Calculated properties

r²SCAN run on sodium titanium molybdenum oxide (Na₂TiMoO₆) (R3) finished: crystal density = 4.21 g cm⁻³, signed distance to the hull of all other phases (positive above) = 53 meV/atom, atomisation energy per atom = 5.46 eV/atom
GGA-PBE run on Ra₃Ba intermetallic (Pm3̄m) finished: crystal density = 4.87 g cm⁻³, atomisation energy per atom = 1.46 eV/atom, D(E_F) = 1.20 per eV per atom
r²SCAN+rVV10 run on lithium thorium phosphide (Li₂ThP₂) (P3̄m1) finished: crystal density = 4.97 g cm⁻³, signed distance to the hull of all other phases (positive above) = -25 meV/atom, atomisation energy per atom = 4.55 eV/atom
r²SCAN run on K₂HI₂O₆Cl (Pca2₁) finished: crystal density = 3.64 g cm⁻³, signed distance to the hull of all other phases (positive above) = -9 meV/atom, atomisation energy per atom = 3.08 eV/atom
r²SCAN run on LiSc₂Ru intermetallic (Fm3̄m) finished: crystal density = 4.74 g cm⁻³, atomisation energy per atom = 4.33 eV/atom, D(E_F) = 0.705 per eV per atom
r²SCAN+rVV10 run on thallium barium selenide (Tl₂BaSe₂) (R3̄m) finished: crystal density = 7.02 g cm⁻³, signed distance to the hull of all other phases (positive above) = 7 meV/atom, atomisation energy per atom = 3.68 eV/atom
r²SCAN+U run on magnesium iron oxide (MgFeO₃) (R3) finished: crystal density = 4.34 g cm⁻³, signed distance to the hull of all other phases (positive above) = 107 meV/atom
r²SCAN+rVV10 run on aluminium arsenate (I4̄) finished: crystal density = 2.92 g cm⁻³, signed distance to the hull of all other phases (positive above) = 63 meV/atom, atomisation energy per atom = 5.21 eV/atom [observed: AlAsO4 (trigonal, P3121): density 3.25 g/cm³ (298 K)]
r²SCAN+rVV10 run on barium silver selenide (BaAg₂Se₂) (I4₁/amd) finished: crystal density = 5.89 g cm⁻³, signed distance to the hull of all other phases (positive above) = 60 meV/atom, atomisation energy per atom = 3.78 eV/atom
GGA-PBEsol run on lithium mercury chloride (Li₂HgCl₄) (I4̄2m) finished: crystal density = 3.45 g cm⁻³
GGA-PBEsol run on SrPtH3 (Pm-3m) finished: crystal density = 8.63 g cm⁻³, D(E_F) = 0.14 per eV per atom
r²SCAN run on KCuS2 (Cmcm) finished: crystal density = 2.37 g cm⁻³, signed distance to the hull of all other phases (positive above) = 64 meV/atom, atomisation energy per atom = 3.34 eV/atom
r²SCAN run on Pt₇Al intermetallic (P4/mmm) finished: crystal density = 19.24 g cm⁻³, signed distance to the hull of all other phases (positive above) = 27 meV/atom, atomisation energy per atom = 5.77 eV/atom, D(E_F) = 1.03 per eV per atom
r²SCAN run on In3GaN4 (Cm) finished: crystal density = 6.74 g cm⁻³, atomisation energy per atom = 3.84 eV/atom
r²SCAN run on Pd₂Sn intermetallic (Pnma) finished: crystal density = 10.91 g cm⁻³, signed distance to the hull of all other phases (positive above) = -11 meV/atom, atomisation energy per atom = 4.32 eV/atom, D(E_F) = 0.36 per eV per atom [observed: density 11.08 g/cm³ (paolovite, calculated from cell, X-ray)]
GGA-PBEsol run on nickel ditelluride (Pa3̄) finished: crystal density = 8.32 g cm⁻³, D(E_F) = 0.37 per eV per atom [observed: NiTe2 (melonite, P-3m1): density 7.73 g/cm³ (calculated from X-ray cell)]